First-principles data

crystal  symmetry  system  method  calculated Eg [eV]
tetragonal Pd₂Cu₂InSn  I4mm, tetragonal  ε_biax = +1.6% in the (110) plane, all other strains zero  r2SCAN meta-GGA  0.00
tetragonal CdBe₄S₄Se  I-4m2, tetragonal  -  HSE06 hybrid DFT  3.75
orthorhombic ZrSc₂Pt₃Pd₃In₃  Imm2, orthorhombic  -  rev-vdW-DF2  0.00
tetragonal TaRu₂Pt  I-4m2, tetragonal  -  PBEsol+SOC  0.00
o-MAX TiMo₂AlC₂  -  -  HISS  0.00
Sb4GaP4As  Imm2  -  r2SCAN+SOC  0.00
Ca2Pd3Sb  R-3m  -  r2SCAN+D3(BJ)  0.00
orthorhombic Ca₂ZnO₃  Cmc2₁, orthorhombic  -  PBE0  4.83
CdScAsSe  R3m  -  HSE06 hybrid DFT  2.50
hexagonal NbAu₂  P6/mmm, hexagonal  P = 8 GPa  LAK  0.00
BaScSiF  P4/nmm  +1.5% biaxial strain in the (100) plane, other dimensions held  evGW0@PBEsol  1.77
rhombohedral Pb₃CdSnS₅  R3m, rhombohedral  -1% [0001] uniaxial strain  MS-B86bl  0.49
rhombohedral BeZn₃Te₄  R3m, rhombohedral  shear strain of +6.75% between the [1-100] and [0001] directions  HISS+SOC  2.38
2H-copper(I) aluminate  -  +1% biaxial strain parallel to (11-20)  DD-RSH-CAM  4.11
hexagonal SrHOI  P6₃mc, hexagonal  P = 6 GPa  B3LYP+SOC  5.14
tetragonal AlB₂N₃  I-4m2, tetragonal  +1.5% biaxial strain parallel to (110)  HSE12  4.72
monoclinic HfMoSn₂S₈  C2/m, monoclinic  -  vdW-DF3-opt2  0.00
hexagonal SrZnSi  P6₃/mmc, hexagonal  -  HISS  0.00
BiInSe2  R3m  -  HISS  0.83
rhombohedral MgLaPd₂  R-3m, rhombohedral  -  MS-B86bl  0.00
monoclinic Nb₂CoIr₃  C2/m, monoclinic  -  HSE06 hybrid DFT  0.00
AlVCl6  R-3  -  AM05  0.00
cubic CoRu₇  Fm-3m, cubic  -  HSE06 hybrid DFT  0.00
tetragonal HfSnS₄  I-4, tetragonal  -  GW (G₀W₀@HSE06)  3.30
trigonal SnGe₂O₆  P-31m, trigonal  -  HSE06 hybrid DFT  3.46
orthorhombic Ga₃Al₂P₃As₂  Imm2, orthorhombic  in the In₃Al₂P₃As₂ lattice  DFT (PBEsol)  0.63
monoclinic TaSi₄C₅  Cm, monoclinic  -  HISS+SOC  0.00
SrCd2Br5Cl  Cm  -  HSE06 hybrid DFT  4.24
In4TeSe2S  Cm  -4.5% biaxial strain in the (100) plane, other dimensions held  vdW-DF3-opt1  0.77
tetragonal K₂ScCl₅  P4/mmm, tetragonal  -  HSE06 hybrid DFT  4.80
rhombohedral Ti₄Rh  R-3m, rhombohedral  -  HSE12s  0.00
tetragonal BaSrMg₂Si₂  P4mm, tetragonal  -  optB88-vdW  0.00